We ran transition-state theory on HSE06-D3(BJ)//r2SCAN+rVV10 on the reaction [C4H9S]* + ZnEt2 → Et* + [C4H9S]ZnEt (ZnEt2 = diethylzinc) at a full inhibitor layer of butanethiol (bound by BuSH + OH* → C4H9S* + H2O; 3.3 per nm²) on amorphous HfO2 with 6.7 OH per nm² (1.19 nm² cell, gas at 10 Pa) (remark: not checked against measurements; from a constrained structure, not a true saddle; in the adsorbed product the ligand only bridges to the surface; one patch of a glass that a learned potential made; the constraint may raise the top; with estimated vibrations) and found that its log10 of the net rate per site in s⁻¹ at 150 °C, for this reaction in the absence of competing ones is -6.4, its log10 of the net rate per site in s⁻¹ at 250 °C, for this reaction in the absence of competing ones is -4.3 and its log10 of the net rate per site in s⁻¹ at 350 °C, for this reaction in the absence of competing ones is -2.8.